DFT results

Task: estimate the r2SCAN meta-GGA result for CGeSi5Sn (space group P222) (-1.5% uniaxial strain along [001]).
Answer: longest Si–X distance (X = first-shell neighbor) 2.365 Å and mean transverse strain ε_trans 0.437 %

Q: What does r2SCAN meta-GGA give for ordered Si2.5Sn1.5C (space group Cm) (at 10 GPa)?
A: The longest Si–X distance (X = first-shell neighbor) is 2.698 Å and the volume change is -9.196 %.

Task: estimate the r2SCAN meta-GGA result for Cu2SiSe3 (space group Cc) (+1.5% biaxial strain in the (010) plane).
Answer: longest Si–X distance (X = first-shell neighbor) 2.435 Å and lattice strain Δd/d0 of the (010) planes -1.053 %

Task: estimate the r2SCAN meta-GGA result for Si2CGe (space group Cm) (+1.5% biaxial strain in the (001) plane).
Answer: longest Si–X distance (X = first-shell neighbor) 2.331 Å and lattice strain Δd/d0 of the (001) planes -0.766 %

Q: What does r²SCAN+D3(BJ) give for copper(II) metasilicate (space group Pmma) (remark: not the ground state)?
A: The longest Si–X distance (X = first-shell neighbor) is 1.663 Å.

Task: estimate the HSE06 hybrid DFT result for FeSi2 (space group Cmce) (+1.5% biaxial strain in the (100) plane).
Answer: longest Si–X distance (X = first-shell neighbor) 2.608 Å and lattice strain Δd/d0 of the (100) planes -0.703 %

Task: estimate the r2SCAN meta-GGA result for Al8SiCN4S2 (space group Amm2) (-4.5% uniaxial strain along [100]).
Answer: longest Si–X distance (X = first-shell neighbor) 2.279 Å and mean transverse strain ε_trans 1.420 %

Task: estimate the r2SCAN meta-GGA result for Ge3SiC2 (space group Imm2).
Answer: longest Si–X distance (X = first-shell neighbor) 2.339 Å